Calculated properties

- Ca2Pd6Sn intermetallic [P-3m1, trigonal]: r²SCAN+D3(BJ)+SOC formation energy per atom -0.61 eV/atom